{"compound": "CaF2-type cobalt disilicide", "system": "(311) facet, film thickness 6.4 Å", "method": "PBEsol", "γ_surf [J/m^2]": 2.34}
{"compound": "Al2NP", "space_group": "P3m1", "system": "(11-20) surface, 5.2 Å film", "method": "PBE", "γ_surf [J/m^2]": 0.67}